Within DD-PBE0, O_i in amorphous InGaZnO4 with a low mass density of 5.24 g/cm³ (at a site where it rests at charge 0 as a peroxide ion, with O bonded to Ga at 1.91 Å, Ga at 1.95 Å, and O bonded to In at 2.17 Å) (remark: a learned potential made the glass; not checked against measurements, and a related check on crystals missed; a single hole may be bound too weakly; one site in one model; a lower form of another sort isn't counted) is found to have a transition level below conduction band (0/-1) of 1.17 eV, a transition level below conduction band (-1/-2) of 1.83 eV, a transition level above valence band (0/-1) of 2.67 eV and a transition level above valence band (-1/-2) of 2.01 eV.